Q: What does DFT-r2SCAN give for the (11-20) HfZrAsP surface in R3m (5.5 Å thick layer)?
A: The nearest-neighbor distance averaged over all atoms is 2.541 Å, the extent of the slab's atomic coordinates along the surface normal is 4.009 Å and the smallest interatomic separation is 2.438 Å.

Q: What does SevenNet-l3i5 (machine-learned potential) give for substitutional lead on the copper site in stannite Cu2ZnSiTe4 in I-42m (1 out of 8)?
A: The energy of substitution is 0.67 eV.

Q: What does DFT-HSE06 give for Sb4Te4SeS3 in P1 (remark: doubtful: this method may have relaxed the cell to another structure than the given one)?
A: The ΔHf is -0.13 eV atom⁻¹.

Q: What does DFT-r2SCAN give for substitutional germanium on the gold site in α-TiAu (1 out of 16)?
A: The cell length a is 3.330 Å, the unit-cell edge length c is 6.060 Å, the mean dopant–neighbour distance over the 14 closest atoms is 2.992 Å and the per-atom volume change ΔV/V0 is -0.199 %.